Simulation summary

Formula, Symmetry, Functional, Remark, net magnetization [Bohr magnetons per atom]
NiMoO4, Cmcm, r2SCAN+U, -, 0.00
aluminum orthoarsenate, No. 65, DFT-r2SCAN, -, 0.00
titanium nitride fluoride, No. 129, DFT-r2SCAN, -, 0.00
Lu3Mn3Ga2Si, No. 189, DFT-r2SCAN, -, 0.00
ThCN, No. 12, DFT-HSE06, -, 0.00
RbEuO2, No. 166, DFT-PBE, -, 1.50
Cs2BeSiS4, F222, DFT-PBE, -, 0.00
K2AlNbO5, P-6m2, DFT-r2SCAN, -, 0.00
stannite copper iron tin sulphide, -, r2SCAN+rVV10, -, 0.00
Ba2Mn3As3F, P4/nmm, r2SCAN+rVV10, -, 0.00
praseodymium tribromide, No. 176, r2SCAN+rVV10, 4f moments left out, 0.00
LiRu4ZnP4, No. 107, DFT-r2SCAN, -, 0.00
Fe2SiSe4, No. 121, DFT-r2SCAN, -, 0.00
K2BaGe4, No. 156, DFT-r2SCAN, -, 0.00
CsNaS, P4/nmm, HSEsol, -, 0.00
BaZnS2, No. 156, r2SCAN+rVV10, -, 0.00
B33 ZrAl, -, DFT-r2SCAN, -, 0.00
LiYZrO4, No. 26, DFT-r2SCAN, -, 0.00
HoTiSi, No. 129, DFT-PBE, 4f moments left out, 0.05
Nb2Ni3CdSn3, No. 119, DFT-r2SCAN, -, 0.00
MgBr2·2H2O, No. 12, DFT-PBE, -, 0.00
RaVHO2, Cmcm, r2SCAN+U+rVV10, -, 0.00
ScMg5Cu3, No. 21, DFT-r2SCAN, -, 0.00
CaY4ON4, No. 139, DFT-r2SCAN, -, 0.00